Simulation summary

With hybrid DFT (HSE06), we obtain for marcasite iron disulfide (ε_[001] = -1.5%, uniaxial) a calculated energy band gap of 2.05 eV. Calculations on PtGe (P63mc) with SCAN yield a calculated energy band gap of 0.00 eV. Experimentally, PtGe (B31, Pnma) has a band gap of 0 eV (a metal, no gap). Calculations on zinc blende ZnS (F-43m, No. 216) (ε_[111] = +0.5%, uniaxial) with HSE06@PBE yield a calculated energy band gap of 3.37 eV. When unstrained ZnS (zincblende, F-43m) is measured, the band gap is 3.7 eV (300 K). With DFT (PBE), we obtain for rock-salt HfC (Fm-3m) (at 16 GPa) a calculated energy band gap of 0.00 eV. Calculations on ordered Ga0.5Al0.5N (R-3m, No. 166) (constrained to the ScAlN2 lattice) with DFT (PBEsol) yield a calculated energy band gap of 1.54 eV. With GW (G₀W₀@PBE), we obtain for HgBeS2 (R3m, No. 160) a calculated energy band gap of 1.69 eV. With HSE06@PBE, we obtain for ordered Cd0.5Mg0.5Te (R3m, No. 160) a calculated energy band gap of 2.10 eV. Calculations on zinc-blende AlP (F-43m) (+0.75% shear strain between [001] and [110]) with GW (G₀W₀@PBE) yield a calculated energy band gap of 2.28 eV. Measurements on unstrained AlP (F-43m) find a band gap of 2.5 eV (0 K).